Computed values

HSE06 on r2SCAN+rVV10 geometries predicts that polar Pca2₁ Hf0.5Zr0.5O2 containing Ga on 6.25% of cation sites together with compensating O-site vacancies on 1.56% of O sites ((111) film, +2% biaxial strain, Hf15Zr15Ga2O63 SQS cell, homogeneous polarization switching via the tetragonal phase) (remark: not checked against measurements; the tetragonal structure is distorted; the reversed state isn't stable) has a barrier for reaching the tetragonal structure of 21.3 meV per formula unit.
rev-vdW-DF2 predicts that MoCl5 adsorbed on the silicon-terminated (112) face of tetragonal MoSi2 already covered with 19.4 molybdenum atoms per square nanometer (in-plane cell area 1.24 nm²) (remark: the surface itself rearranges; the layer rearranges into a lower form than its reference; an adsorbed state may be short-lived; it may split as it lands) has a shortest Mo(adsorbate)–Mo(surface) bond length of 2.65 Å, a nearest surface Mo distance from adsorbate Cl of 2.52 Å and a maximum Mo-Cl bond length within the adsorbate of 2.65 Å.
PBE0-D3(BJ)//ωB97X-D3(BJ) gives the gas-phase dissociative electron attachment e⁻ + SiMe2(SiH3) → SiMe2 + SiH3⁻ (remark: not checked against measurements) a thermodynamic threshold (T = 0 K) of 1.14 eV.
HSE06 hybrid DFT predicts that extra H atom at an interstitial site near the amorphous HfO2/amorphous InGaZnO4 interface (5.4 Å into the amorphous InGaZnO4 from interface 2, bonded to 1 O at charge +1, bonded to 1 O at charge -1, Fermi level at the VBM of amorphous InGaZnO4, against H2 molecules) (remark: one site in one model; the H stays a proton, with its electrons on the stack's own atoms; not checked against measurements) has a formation energy for a defect charge of 0 of 0.57 eV and a formation energy for a defect charge of -1 of 2.92 eV.
B2GP-PLYP-D3(BJ)//ωB97X-D3(BJ) gives gas-phase OH⁺ formation via e⁻ + RuCl(OH) → RuCl + OH⁺ + 2e⁻ (remark: not checked against measurements) a thermodynamic threshold (T = 0 K) of 16.71 eV.
r2SCAN meta-GGA predicts that interstitial H in amorphous In-Zn oxide (In:Zn = 1:5) (mean over sites) (remark: a learned potential made the glass; not checked against measurements; the RPA puts such levels lower in energy) has a thermodynamic transition level (+1/-1) below EC (only the hydride considered at q = -1) of -1.14 eV.
RPBE//rev-vdW-DF2 gives the reaction cyclo[C(CH(CH3)2)CH(O)CHC(CH3)CHCH]* → cyclo[C(CH(CH3)2)CH(O)CHC(CH2)CHCH]* + H* on Ru(0001) a transition-state energy relative to the adsorbed reactant of 0.24 eV.
r2SCAN on HSE06 geometries predicts that a missing Al atom in theta-Al2O3 (q = -2, S = 1/2, 4-fold coordinated Al site with a mean O–Al distance of 1.77 Å, approximate Cs symmetry) has a total spin population on the Al atoms of -0.01 electrons and a total spin population on the O atoms of 1.01 electrons.
r2SCAN meta-GGA predicts that GaN (P63mc) with Ge on 2.78% of the N sites (1.2×10²¹ cm⁻³) (periodic array of neutral dopants, at the undoped r2SCAN lattice, no spin-orbit coupling) (remark: not checked against measurements) has a M_tot per dopant of 0.99 μB, a site-projected magnetic moment of Ge of 0.26 μB and a magnetic moment on the neighbours of Ge of 0.15 μB.
DFT (PBEsol) gives a (101) superlattice of rutile TiO2 and SiO2 (1 and 3 cation planes in turn, stress-free, space group P21) (remark: not checked against measurements) a minimum Γ-point optical phonon wavenumber (48-atom cell, without LO/TO splitting) of 96 cm⁻¹ and an ω_max(Γ) (optical modes, 48-atom cell, no LO-TO splitting) of 922 cm⁻¹.
harmonic transition-state theory on optB88-vdW//rev-vdW-DF2 gives the loss of one Cl atom from adsorbed MoO2Cl2 to the Mo(110) surface, leaving MoO2Cl* and Cl*, at an oxygen precoverage of 10.7 atoms per nm² (in-plane cell area 1.12 nm²) (remark: the same calculation in rev-vdW-DF2 missed its lab check on clean surfaces' barriers; the layer has a lower arrangement that the search missed; the barrier may be far too high, as the path may not begin at the reactant's lowest pose; the layer rearranges into a higher form than its reference, and a lower one may exist; no saddle was found on the path; may be too fast, as any rise to the separated fragments isn't counted) a log10 of the probability of reaction per impinging gas molecule at 300 °C, provided the layer does not block it of 0.0.
r2SCAN on r2SCAN+rVV10 geometries gives a Cl atom (in Cl3Ti; bonded to Ti) of reacted TiCl4 (split into Cl3Ti (on Co and Si) and Cl (on Co and Si)) on bare CoSi2(111), ending in a Si-Co-Si trilayer (coverage 0.91 per nm²) (remark: other products may be lower) an initial-state Bader charge of Cl (no core hole) of -0.55 e, a Bader atomic charge q(Cl) in the core-hole final state, hole charge counted of 0.02 e and an adsorbate Bader electron gain in the core-hole state (overstates charge transfer) of 0.70.